DFT results

crystal & symmetry & system & functional & remark & result \\
\hline
gaseous TaO⁻ & - & triplet, anion of: tantalum monoxide & PBE0-D3(BJ)//ωB97X-D3(BJ) & the singlet is spin-contaminated, so the true gap is probably about twice this & ΔE_elec(singlet − triplet) 0.29 eV \\
ordered Ge₀.₂₅Si₀.₇₅ & P-4m2 & Be_Si center, an ordered alloy, on the 2g site with 2 Si + 2 Ge neighbours at a mean 2.38 Å & HSE & - & Be–Si nearest-neighbour bond length for charge 0 2.19 Å; off-centre displacement of the Be atom at charge 0 0.10 Å; Be–Si nearest-neighbour bond length for charge -1 2.21 Å; off-centre displacement of the Be atom at charge -1 0.04 Å; Be–Si nearest-neighbour bond length for charge -2 2.22 Å; off-centre displacement of the Be atom at charge -2 0.00 Å \\
H-passivated Si(001)-(2×1) with +1.5% biaxial in-plane strain & - & reaction H* + H* → H2(g) (recombinative desorption) at neighbouring atoms of two dimers in one row (Si-H and Si-H), 2.44 nm² cell & ωB97M-V//r²SCAN+rVV10 & not checked against measurements & reaction energy to the separated products 2.69 eV; energy of reaction to the adsorbed products (desorption not included) 2.63 eV; desorption energy E_des (gaseous product) 0.06 eV \\
a shorted capacitor of polar (Pca21) ZrO2 (001) between B-ended ZrB2(0001) electrodes & - & 8 cation planes thick, AlB2-type ZrB2 strained to fit the film, abrupt single-domain model, polarization counted from cubic fluorite & PBEsol with a finer k-mesh on r²SCAN+rVV10 geometries & the same calculation in HSE06 missed its lab check & Schottky barrier for electrons ΦBn (P away from the contact) 1.48 eV; electron SBH at the interface on the head side of the polarization vector 1.60 eV; φBp at the interface where P points from the electrode into the film 2.41 eV; Φp (P pointing toward the interface) 2.29 eV \\
surface reaction SiFCH₃_ads → CH₃_ads + SiF_ads on NbSi₂(10-12), Si termination & - & - & optB88-vdW//rev-vdW-DF2 & the same calculation in rev-vdW-DF2 missed its lab check & transition-state energy relative to the adsorbed reactant 0.95 eV \\
α-quartz SiO2 & P3221 & interstitial H next to interstitial O, charge 0, spin 1/2, about C1 symmetry, nucleus: H with 1 O at 0.98 Å, part of the defect, 0.98 Å from the atom with the most spin & HSE & - & ¹H isotropic hyperfine coupling constant -50.8 MHz; ¹H dipolar hyperfine coupling T (A∥ = a_iso + 2T) 35.7 MHz; N↑ − N↓ in the atom's Voronoi cell 0.015 electrons; Ns↑ − Ns↓ in the atom's PAW sphere -0.012 electrons; integrated p spin density inside the atomic PAW sphere 0.006 electrons \\
a-InGaZnO₄ obtained at a quenching rate of 270 K ps⁻¹ & - & Ga atom (bonded to 4 O at 1.80 to 1.91 Å) (the higher in coupling of 2 such), defect-free, quenched sample 7 & r²SCAN with semicore states & such values missed their lab check; a learned potential made the glass & ⁷¹Ga C_Q 26.2 MHz \\
clean (101) facet of anatase-phase TiO₂ & - & ordered monolayer of the carboxylic acid C7H6O2 (R-COOH → RCOO* + H*, R = phenyl, H* on a surface anion), 3.45 molecules per nm², 2 per cell & BEEF-vdW on rev-vdW-DF2 geometries & this kind of calculation missed its lab check; such changes were mostly too negative & Φ_coated − Φ_uncoated (step in E_vac at zero band bending) -1.46 eV \\